HfZr3O8 (I-42m), interstitial Mg
functional: r²SCAN, against HSE06's band edges
energy separation between the deepest defect level and the nearest band edge: 0.50 eV

Zr₃N₄ (zirconium(IV) nitride) (No. 62), Ca interstitial defect (Caᵢ)
functional: r²SCAN, against HSE06's band edges
energy separation between the deepest defect level and the nearest band edge: 0.05 eV

Cd₇ZnTe₈ (No. 216), H interstitial defect (Hᵢ)
functional: r²SCAN+rVV10, against HSE06's band edges
energy separation between the deepest defect level and the nearest band edge: 0.58 eV
donor transition level below the conduction band minimum: 0.58 eV
acceptor transition level relative to the valence band maximum: 1.02 eV
formation energy of interstitial H⁺ with the Fermi level at the valence band maximum: 1.06 eV

Hg₄BeSe₅ (No. 82), H interstitial defect (Hᵢ)
functional: a hydrogen-like model (on r²SCAN+rVV10's band mass)
remark: a hydrogen-like estimate
energy separation between the deepest defect level and the nearest band edge: 0.00 eV
donor transition level below the conduction band minimum: 0.00 eV